non-crystalline In–Ga–Zn oxide with [In]:[Ga]:[Zn] = 10:1:1, Zn atom (bonded to 5 O; 3.84 Å from the defect) at an O vacancy (charge 0; the missing O was bonded to 3 In and 1 Ga; nearest metals Ga at 1.7 Å, In at 1.9 Å, In at 2.4 Å, In at 2.9 Å and In at 3.5 Å) | HSE06 on r2SCAN geometries (remark: such values missed their lab check; a learned potential made the glass) | ⁶⁷Zn quadrupole coupling C_Q (eQV_zz/h) 15.3 MHz
a-InZnO (In:Zn = 1:2), Zn atom (neighbours O at 2.03, 2.06, 2.11 and 2.28 Å; H at 1.65 Å; nearest metal Zn at 2.80 Å; 1.65 Å from the defect) at an O vacancy holding one H (charge -1; as H on metal; the missing O was bonded to 4 Zn; nearest metals Zn at 1.7 Å, Zn at 1.8 Å, Zn at 2.3 Å, Zn at 3.2 Å and Zn at 3.4 Å) | r2SCAN meta-GGA (remark: such values missed their lab check; a learned potential made the glass; it may ionize in a larger cell; metals trap two of the electrons, and in HSE06 such forms are almost never as stable as charge +1; includes a lasting rearrangement of the glass) | ⁶⁷Zn quadrupole coupling C_Q (eQV_zz/h) -16.4 MHz | asymmetry parameter of the nuclear quadrupole interaction 0.45
a-InZnO (In:Zn = 1:5), Zn atom (bonded to 4 O; 3.79 Å from the defect) at interstitial H (charge +1; as a hydroxyl; nearest metals Zn at 2.3 Å, Zn at 2.4 Å, In at 2.5 Å, In at 2.7 Å and Zn at 2.9 Å) | HSE06 on r2SCAN geometries (remark: such values missed their lab check; a learned potential made the glass) | ⁶⁷Zn quadrupole coupling C_Q (eQV_zz/h) 33.6 MHz
a-InZnO (In:Zn = 1:1), Zn atom (bonded to 4 O at 1.93 to 2.00 Å), defect-free, melt-quenched sample 7 | HSE06 on r2SCAN geometries (remark: such values missed their lab check; a learned potential made the glass) | ⁶⁷Zn quadrupole coupling C_Q (eQV_zz/h) 17.3 MHz
non-crystalline In–Ga–Zn oxide with [In]:[Ga]:[Zn] = 2:1:3, Zn atom (bonded to 4 O; 2.48 Å from the defect) at an O vacancy holding two H (charge +2; as one H on metal and a hydroxyl; the missing O was bonded to 3 In and 1 Zn; nearest metals In at 2.0 Å, Zn at 2.3 Å, In at 2.4 Å, In at 2.8 Å and Zn at 2.8 Å) | r2SCAN meta-GGA (remark: such values missed their lab check; a learned potential made the glass) | ⁶⁷Zn quadrupole coupling C_Q (eQV_zz/h) 17.5 MHz | asymmetry parameter of the nuclear quadrupole interaction 0.89
non-crystalline In–Ga–Zn oxide with [In]:[Ga]:[Zn] = 1:3:6, Zn atom (neighbours O at 1.93, 2.00 and 2.01 Å; H at 1.64 Å; nearest metal Zn at 2.93 Å; 1.64 Å from the defect) at an O vacancy holding one H (charge +1; as H on metal; the missing O was bonded to 4 Zn; nearest metals Zn at 1.8 Å, Zn at 2.1 Å, Zn at 2.7 Å, Zn at 2.8 Å and Ga at 3.5 Å) | LAK on r2SCAN geometries (remark: such values missed their lab check; a learned potential made the glass) | ⁶⁷Zn quadrupole coupling C_Q (eQV_zz/h) -13.6 MHz | asymmetry parameter of the nuclear quadrupole interaction 0.33
non-crystalline In–Ga–Zn oxide with [In]:[Ga]:[Zn] = 3:1:2, Zn atom (bonded to 4 O; 3.19 Å from the defect) at an O vacancy (charge +2; the missing O was bonded to 2 In, 1 Ga and 1 Zn; nearest metals In at 2.0 Å, Ga at 2.1 Å, In at 2.6 Å, Zn at 2.8 Å and Zn at 3.2 Å) | HSE06 on r2SCAN geometries (remark: such values missed their lab check; a learned potential made the glass; includes a lasting rearrangement of the glass) | ⁶⁷Zn quadrupole coupling C_Q (eQV_zz/h) -12.0 MHz
non-crystalline InGaZnO₄ formed by cooling at 270 kelvin per picosecond, Zn atom (neighbours O at 1.93, 1.96, 2.17 and 2.38 Å; H at 1.66 Å; nearest metal In at 2.65 Å; 1.66 Å from the defect) at an O vacancy with one H 3.0 Å away (charge -1; as H on metal; the missing O was bonded to 1 In, 1 Ga and 1 Zn; the metals nearest to the vacant site are Zn at 1.6 Å, In at 2.0 Å, Ga at 2.5 Å, Zn at 3.1 Å and Zn at 3.5 Å) | HSE06 on r2SCAN geometries (remark: such values missed their lab check; a learned potential made the glass; it may ionize in a larger cell; metals trap two of the electrons, and in HSE06 such forms are almost never as stable as charge +1; includes a lasting rearrangement of the glass) | ⁶⁷Zn quadrupole coupling C_Q (eQV_zz/h) 44.4 MHz | asymmetry parameter of the nuclear quadrupole interaction 0.38
a-GaZnO (Ga:Zn = 1:1), Zn atom (bonded to 4 O; 3.15 Å from the defect) at interstitial H (charge -1; as a hydroxyl; nearest metals Ga at 2.5 Å, Zn at 2.6 Å, Zn at 2.8 Å, Zn at 2.8 Å and Ga at 3.1 Å) | LAK on r2SCAN geometries (remark: such values missed their lab check; a learned potential made the glass; metals trap two of the electrons; includes a lasting rearrangement of the glass) | ⁶⁷Zn quadrupole coupling C_Q (eQV_zz/h) 29.7 MHz
a-GaZnO (Ga:Zn = 2:1), Zn atom (with a share of the trapped electrons; neighbours O at 1.90, 2.01 and 2.46 Å; nearest metal Ga at 2.36 Å; 2.55 Å from the defect) at interstitial H (charge -1; as a hydroxyl; nearest metals Ga at 2.4 Å, Zn at 2.5 Å, Zn at 2.6 Å, Zn at 2.6 Å and Ga at 2.7 Å) | r2SCAN meta-GGA (remark: such values missed their lab check; a learned potential made the glass; metals trap two of the electrons; includes a lasting rearrangement of the glass) | ⁶⁷Zn quadrupole coupling C_Q (eQV_zz/h) 38.7 MHz | asymmetry parameter of the nuclear quadrupole interaction 0.61
a-GaZnO (Ga:Zn = 1:5), Zn atom (bonded to 4 O; 3.22 Å from the defect) at an O vacancy (charge 0; the missing O was bonded to 1 Ga and 2 Zn; nearest metals Zn at 1.6 Å, Zn at 1.6 Å, Ga at 2.4 Å, Zn at 2.7 Å and Zn at 2.8 Å) | LAK on r2SCAN geometries (remark: such values missed their lab check; a learned potential made the glass; the sign means little, as η is near 1) | ⁶⁷Zn quadrupole coupling C_Q (eQV_zz/h) 8.8 MHz
amorphous In-Ga-Zn oxide (In:Ga:Zn = 3:1:1), Zn atom (neighbours O at 1.98, 2.02 and 2.05 Å; H at 1.63 Å; nearest metal Ga at 2.90 Å; 1.63 Å from the defect) at interstitial H (charge -1; as H on metal; nearest metals Zn at 1.6 Å, Ga at 1.8 Å, In at 3.1 Å, In at 3.3 Å and In at 3.3 Å) | r2SCAN meta-GGA (remark: such values missed their lab check; a learned potential made the glass; usually not the lowest form at this charge) | ⁶⁷Zn quadrupole coupling C_Q (eQV_zz/h) -10.7 MHz | asymmetry parameter of the nuclear quadrupole interaction 0.26
a-InZnO (In:Zn = 1:3), Zn atom (bonded to 4 O; 3.45 Å from the defect) at interstitial H (charge -1; as a hydroxyl; nearest metals Zn at 2.3 Å, Zn at 2.4 Å, Zn at 2.5 Å, Zn at 2.5 Å and Zn at 2.5 Å) | LAK on r2SCAN geometries (remark: such values missed their lab check; a learned potential made the glass; it may ionize in a larger cell; metals trap two of the electrons, and in HSE06 such forms are almost never as stable as charge +1) | ⁶⁷Zn quadrupole coupling C_Q (eQV_zz/h) 17.9 MHz
non-crystalline In–Ga–Zn oxide with [In]:[Ga]:[Zn] = 1:2:1, Zn atom (bonded to 4 O; 3.73 Å from the defect) at an O vacancy (charge 0; the missing O was bonded to 1 In and 2 Ga; nearest metals Ga at 1.5 Å, Ga at 1.8 Å, In at 2.9 Å, In at 2.9 Å and Zn at 3.2 Å) | LAK on r2SCAN geometries (remark: such values missed their lab check; a learned potential made the glass) | ⁶⁷Zn quadrupole coupling C_Q (eQV_zz/h) 26.0 MHz
a-InZnO (In:Zn = 2:1), Zn atom (bonded to 4 O; 3.48 Å from the defect) at interstitial H (charge -1; as H on metal; nearest metals In at 1.8 Å, In at 1.9 Å, Zn at 2.6 Å, In at 3.2 Å and Zn at 3.5 Å) | LAK on r2SCAN geometries (remark: such values missed their lab check; a learned potential made the glass; usually not the lowest form at this charge) | ⁶⁷Zn quadrupole coupling C_Q (eQV_zz/h) -13.2 MHz
non-crystalline In–Ga–Zn oxide with [In]:[Ga]:[Zn] = 2:1:2, Zn atom (bonded to 5 O; 3.06 Å from the defect) at interstitial H (charge -1; as H on metal; nearest metals Ga at 1.6 Å, Ga at 1.9 Å, Zn at 3.1 Å, In at 3.1 Å and Ga at 3.4 Å) | r2SCAN meta-GGA (remark: such values missed their lab check; a learned potential made the glass; usually not the lowest form at this charge; includes a lasting rearrangement of the glass) | ⁶⁷Zn quadrupole coupling C_Q (eQV_zz/h) -27.7 MHz | asymmetry parameter of the nuclear quadrupole interaction 0.22